DFT results

- (101)-oriented alpha-cristobalite SiO₂ with 4.9 Q3 Si-OH surface sites per nm², band of the Si-O stretch of OH bonded to Hf and Si (mixed with the motion of the slab's own bonds; one mode per cell) at the reacting site after the step Hf-O-H* + SiH3(NiPr2) → Hf-O-SiH3* + HNiPr2 (earlier: HfCl4 binds at O-H and loses Cl as HCl, then H2O replaces the grafted group's Cl with OH, releasing HCl (three times)), 1.6 nm² supercell: PBEsol (remark: not checked against measurements; the product may have lower forms; rough, from few k-points) IIR per cell (in-plane, x + y) 260 km/mol
- Σ25 (430)[001] symmetric tilt grain boundary in bcc Mo: LAK + Landauer transport (remark: the same calculation in r2SCAN missed its lab check) ASR (area-specific resistance) 0.607 fΩ m², mean probability of electron backscattering at the interface 40.8 %, Landauer G/A 0.6719 ×10¹⁵ S/m²
- GeSn cluster model GeH₃-SnH₃ in the intermediate state of its Ge–Sn bond-breaking reaction with F⁻ in water, 3 further explicit waters, etchant at 1 mol/L, direct path with no adduct; at this point: with the bond broken and a new group on the center: ωB97M-V/SMD//B3LYP-D4 intrinsic atomic orbital (IAO) charge on the Ge center 0.86 e, q_IAO(leaving Sn) -0.20 e
- reaction Rh(CH2CHCHCH2)(Cp)* + H* → Rh(CH2CHCHCH2)* + CpH* on Rh(111): rev-vdW-DF2 (remark: this method puts whole depositions too far uphill) ΔrE for separately adsorbed species 0.04 eV
- WF₆ adsorbed on the clean m-HfO₂(1̄11) surface, coverage 0.76 per nm², reacted: split into WF5 (on Hf and O) and F (on Hf), 1 W-F bond opened: RPBE-D3//r²SCAN+rVV10 (remark: not checked against measurements; other products may be lower) reactive adsorption energy E_ads vs. gas-phase adsorbate (more negative = stronger binding) -1.83 eV
- single gas-phase pair of neutral C and S atoms, lowest state found, referenced to the free atoms: scalar-relativistic LDA (remark: not checked against measurements) pair interaction energy at an interatomic distance of 0.35 Å 697.8 eV, pair interaction energy at an interatomic distance of 0.4 Å 494.3 eV, pair interaction energy at an interatomic distance of 0.45 Å 359.6 eV, pair interaction energy at an interatomic distance of 0.5 Å 268.6 eV, pair interaction energy at an interatomic distance of 0.6 Å 161.0 eV, pair interaction energy at an interatomic distance of 0.7 Å 103.1 eV
- O⁻ production by DEA to gas-phase MnOF with MnF as the neutral fragment: r²SCAN-D4//ωB97X-D3(BJ) (remark: not checked against measurements) thermochemical threshold at 0 K 2.79 eV
- PhSH adsorbed on bare Cu2O(111), not dissociated, surface concentration 0.81E14 cm-2: r²SCAN+rVV10 adsorbate net charge from Bader analysis 0.15 e, VL shift upon adsorption -0.68 eV
- 5-layer stack of WSe2 in AbA CaC BcB CbC BaB stacking, stacking written from the bottom layer up, anion sites capitalized: rev-vdW-DF2 with spin-orbit coupling (remark: not checked against measurements) E_VBM(K) − E_vac (top side) -5.032 eV, layer 1 contribution to the VBM (layers counted from the bottom) 99 %, layer 2 contribution to the VBM (layers counted from the bottom) 1 %, layer 3 contribution to the VBM (layers counted from the bottom) 0.00 %, layer 4 contribution to the VBM (layers counted from the bottom) 0.00 %, layer 5 contribution to the VBM (layers counted from the bottom) 0.00 %
- clean copper (111) surface, ordered monolayer of the alkyne C6H10 (R-C≡CH → RCC* + ½ H2, R = butyl): r²SCAN+rVV10 on rev-vdW-DF2 geometries (remark: this kind of calculation missed its lab check) coverage Γ of lowest E per molecule (tested at 3.64, 4.55 and 5.21) 3.64 molecules/nm²
- Si(100)-(2×1), with one OH and one H on each dimer, and every OH on the same side of the row, C atom (in CO; bonded to O, and to 2 Si of the surface) of reacted CO (inserted into a surface Si-Si bond), coverage 0.85 per nm²: PBEsol ΔSCF on r²SCAN+rVV10 geometries (remark: not checked against measurements; other products may be lower; less sure, as electrons probably drifted into a level that the hole pulls down) EB(C 1s) − EB(C 1s, C bonded to O in CO gas) -6.56 eV
- unsupported 6-cation-layer HfO₂ (101) slab cleaved from the tetragonal P42/nmc phase, indexed on a 3.6 × 3.6 × 5.2 Å cell, bare, doped with 1 Nb for Hf and 1 N for O per 45 Å² cell, dopants in the second cation layer: r²SCAN on r²SCAN+rVV10 geometries (remark: the same calculation in r2SCAN+rVV10 missed its lab check; the doped film is only metastable; the doped film is only metastable with the dopants in the middle) segregation energy from the film's middle (negative if favorable) -0.149 eV per Nb
- α-Al2O3 [R-3c], Be on Al's site next to a vacancy of Al, in the lowest form on its migration path: HSE06 (remark: the pair may not be bound; a rival form or path lies close; not checked against measurements) relaxation volume at charge -4, Fermi level at the top of the valence band 7.2 Å^3, defect relaxation volume in charge state -4 at EF = E_CBM -25.6 Å^3
- Cr3Si-type triniobium aluminide, after r2SCAN structural relaxation: HSE06 + Boltzmann transport with a constant mean free path (remark: the same calculation in r2SCAN missed its lab check; the lattice has imaginary phonons at 295 K in one or more functionals) weak-field ordinary Hall coefficient at 295 K -1.33 ×10⁻¹⁰ m³/C
- gas-phase reaction HfMe4 + NH3 → HfMe3(NH2) + CH4: ωB97M-V//PBE0-D3(BJ) (remark: not checked against measurements) enthalpy of reaction at 298 K -116.9 kJ/mol, reaction Gibbs energy, ΔrG, at T = 298 K and p = 1 bar -119 kJ/mol, reaction Gibbs energy, ΔrG, at T = 500 K and p = 1 bar -121 kJ/mol, reaction Gibbs energy, ΔrG, at T = 700 K and p = 1 bar -122 kJ/mol
- wurtzite AlN with Mg on 25% of the cation sites and Ta on 12.5% of the cation sites, (0001) film at 0% biaxial strain, one quasi-random Al30Mg12Ta6N48 cell: PBEsol (remark: the same calculation in r2SCAN+rVV10 missed its lab check) piezoelectric coupling coefficient kt^2 17.1 %